First-principles data

Calculations on Ti2Mo6Al in C2/m with DFT (r2SCAN) yield a formation energy of -0.13 eV atom⁻¹. Calculations on In at the Pd position (In_{Pd}) in Ge2 Mg1 Pd1 Sr1 in I-4m2 (1 out of 5) with DFT (r2SCAN) yield an energy of substitution of 0.54 eV. Calculations on As2 Cu6 P1 S7 in Pm (long dopant–dopant distance) with DFT (LDA) yield an average DOS within approximately ±0.4 eV of the Fermi level of 0.320 states/eV per atom. With DFT (LDA), we obtain for Bi at the Ge position (Bi_{Ge}) in γ-magnesium orthogermanate (1 out of 8) a theoretical largest Eg near the Fermi energy of 1.764 eV and a theoretical gap between the highest occupied and lowest unoccupied levels of 0.033 eV. Experiment gives Mg2GeO4 (spinel, Fd-3m) an optical gap of 5.1 eV (film, spectroscopic ellipsometry). With DFT (r2SCAN), we obtain for Ag at the In position (Ag_{In}) in In2 La1 Mg1 Zn1 in I-4m2 (1 out of 10) an a-axis lattice constant of 4.526 Å, a c-axis lattice parameter of 11.98 Å, a mean dopant–neighbour distance over the 5 closest atoms of 2.667 Å and a relative change in volume per atom of -0.873 %. With rVV10, we obtain for GaGeSe in C2/m an isotropic shear modulus μ (Hill approximation) of 20.60 GPa, a modulus of elasticity (Hill average) of 52.09 GPa and a ν (Hill average) of 0.264. Calculations on S at the Se position (S_{Se}) (next to 3 Ta) in Se4 Ta1 Zr1 in P-3m1 (1 out of 16) with r2SCAN+D3(BJ) yield an a-axis lattice constant of 3.627 Å, a c-axis lattice parameter of 12.37 Å, a mean dopant–neighbour distance over the 3 closest atoms of 2.484 Å and a relative change in volume per atom of -0.623 %. Calculations on the (11-20) surface of YPtP in P-6m2 (10.2 Å film) with DFT (LDA) (remark: doubtful: it includes the strain energy of another functional's geometry) yield a surface energy per unit area of 1.75 J/m2. Calculations on a neutral La vacancy in La2Au3Zn6 in P31m (33-atom cell, from the pure elements) with DFT (r2SCAN) yield a ΔEf of 3.36 eV. With MACE-MPA-0 (machine-learned potential), we obtain for C3 Nb2 Y2 in C2/m an isotropic shear modulus μ (Hill approximation) of 76.63 GPa, a modulus of elasticity (Hill average) of 190.3 GPa, a ν (Hill average) of 0.242, a longitudinal wave speed cL in a polycrystal of 6.117 km s⁻¹, a speed of sound (shear waves, polycrystal) of 3.570 km s⁻¹ and an elastic Debye temperature θD of 470.1 K. Calculations on a (101) film of Al5 Co4 Ru1 (t_film ≈ 11 Å, surface ∥ parent {510}_cubic) with DFT (PBEsol) yield an average DOS within approximately ±0.2 eV of the Fermi level of 0.640 states/eV per atom, a spin polarisation in the vicinity of the Fermi level of -21.11 % and a largest atomic spin magnetic moment of 1.450 μB. With r2SCAN-L, we obtain for As substituting for Se (site 3 of 3) in Sb2Se3 in P21/m (1 in 24) a theoretical gap between the highest occupied and lowest unoccupied levels of 0.000 eV. Calculations on La5 P4 S1 in I4/mmm with SevenNet-0 (machine-learned potential) yield a formation energy of -1.73 eV atom⁻¹. Calculations on Au2 Cu1 Ti1 in P4/mmm with DFT (PBEsol) yield an average DOS within approximately ±0.2 eV of the Fermi level of 0.629 states/eV per atom, a mean Fermi speed of 4.439 10⁵ m/s, a spin polarisation in the vicinity of the Fermi level of 1.92 %, an isotropic shear modulus μ (Hill approximation) of 33.30 GPa, a modulus of elasticity (Hill average) of 93.32 GPa and a C11 of 169.6 GPa. Calculations on high-pressure Ama2 lithium borohydride with PBE0-1/3 yield a theoretical largest Eg near the Fermi energy of 8.231 eV and a theoretical gap between the highest occupied and lowest unoccupied levels of 8.231 eV. With HISS, we obtain for the (110) surface of HfNb2CN2 in I4mm (11.1 Å film) a theoretical VBM–CBM gap of 0.00 eV.